Calculated properties

Formula  Symmetry  System  Functional  Remark  Result
SrAgCu2  R3m, no. 160  (11-20) surface plane, 6.4-Å-thick slab  LDA  -  electronic DOS in a window of about ±0.2 eV centered on the Fermi energy 0.416 states/eV per atom
Au5Ag4Zn4  P-1, no. 2  point defect V_Ag^{0}, 26-atom simulation cell, with respect to the elemental phases  HSE06  doubtful: it includes the strain energy of another functional's geometry  energy of formation 0.6 eV
SnZnCrSe4  Imma, no. 74  point defect In_Sn, 1-in-4 replacement  r2SCAN  -  lattice parameter a 7.708 Å; b-axis length 7.695 Å; cell parameter along the c axis 10.95 Å; doped-site bond distance d_avg, averaged over the 6 nearest neighbours 2.722 Å; change in cell volume per atom -0.460 %
Ba2In2O5  C2/m  Mg substituting for In, 1 in 8  PBEsol  -  substitution energy E_sub -0.4 eV
rubidium iron molybdate  P-3, no. 147  (10-10) surface plane, 14.8-Å-thick slab  PBEsol  not the ground state  surface energy per unit area 1.5 J m⁻²
In4AlP2Sb3  C2  -  r2SCAN  -  hole effective mass (harmonic mean over directions) 0.114 mₑ
ordered W0.5Mo0.5SeTe  P-3m1, no. 164  tungsten-site vanadium, 1-in-6 replacement  RS-DDH  -  calculated widest band gap in the vicinity of the Fermi level 0.430 eV; calculated gap between the highest occupied and lowest unoccupied levels 0.000 eV
SrInP  P4/nmm  (100) surface, 10.7 Å film  vdW-DF-C09  doubtful: it includes the strain energy of another functional's geometry  surface energy per unit area 1.0 J m⁻²
Li2UBr6  P-31c, no. 163  2D slab, 1 ML  HISS  not the ground state  electron affinity (EA) 4.3 eV
K2TlPO4  Imm2, no. 44  (1 0 0) surface plane, 5.7-Å-thick slab  r2SCAN+D4  -  surface energy per unit area 0.4 J m⁻²
Y4Ag3Zn  P4/mmm  Au substituting for Zn, 1 in 4  r2SCAN+SOC  doubtful: it includes the strain energy of another functional's geometry  substitution energy E_sub -1.1 eV
GaSF  -  point defect V_Ga^{0} in a sheet, 48-atom simulation cell, with respect to the elemental phases  WC  doubtful: it includes the strain energy of another functional's geometry  energy of formation 5.9 eV